Calculated properties

- α-quartz SiO2 (P3221), Te on O's site, charge +1, spin 1/2, about C1 symmetry, nucleus: O with 2 Si at 1.63 Å, 3.11 Å from the atom with the most spin: HSE06 p-projected spin magnetization within the atom's PAW sphere 0.024 electrons
- monoclinic HfO2 (P21/c), (Ca_{Hf}–S_{O}) defect complex, charge -1, spin 1/2, on the O site with 3 Hf at a mean 2.08 Å, about C1 symmetry, nucleus: O with 3 Hf at 2.09 to 2.20 Å and 1 Ca at 2.35 Å, 2.94 Å from the atom with the most spin: HSE06 (remark: this charge is never the stable one) p-projected spin magnetization within the atom's PAW sphere 0.027 electrons
- beta-Ga2O3 (C2/m), Li on Ga's site next to interstitial H, charge +1, spin 1, on the Ga site with 4 O at a mean 1.84 Å, about Cs symmetry, nucleus: O with 1 Li at 1.88 Å and 2 Ga at 1.89 to 2.00 Å, with the most spin, mean of 2 alike: HSE06 p-projected spin magnetization within the atom's PAW sphere 0.651 electrons
- beta-Si3N4 (P63/m), point defect Rh_{i}, charge 0, spin 1/2, about C1 symmetry, nucleus: N with 3 Si at 1.74 to 1.76 Å and 1 Rh at 2.43 Å, 2.43 Å from the atom with the most spin: HSE06 p-projected spin magnetization within the atom's PAW sphere 0.009 electrons
- cubic Y2O3 (Ia-3), (Ca_{Y}–Hf_{Y}) defect complex, charge -1, spin 1/2, on the Y site with 6 O at a mean 2.28 Å and the Y site with 6 O at a mean 2.28 Å, about C1 symmetry, nucleus: O with 4 Y at 2.22 to 2.28 Å, 4.15 Å from the atom with the most spin: HSE06 p-projected spin magnetization within the atom's PAW sphere 0.013 electrons
- HfSiO4 (I41/amd), Si on Hf's site next to a vacancy of O, charge -1, spin 1/2, about C1 symmetry, nucleus: O with 1 Si at 1.61 Å and 1 Hf at 2.16 Å, 2.38 Å from the atom with the most spin: HSE06 p-projected spin magnetization within the atom's PAW sphere 0.041 electrons
- rutile SnO2, point defect Sc_{Sn}, charge 0, spin 1/2, about Cs symmetry, nucleus: O with 2 Sn at 2.03 to 2.05 Å and 1 Sc at 2.09 Å, 2.95 Å from the atom with the most spin, mean of 2 alike: HSE06 p-projected spin magnetization within the atom's PAW sphere 0.021 electrons
- wurtzite GaN (P63mc), Mn on Ga's site next to Sc on Ga's site, charge 0, spin 2, about Cs symmetry, nucleus: N with 3 Ga at 1.95 Å and 1 Mn at 2.04 Å, 2.04 Å from the atom with the most spin: HSE06 p-projected spin magnetization within the atom's PAW sphere 0.029 electrons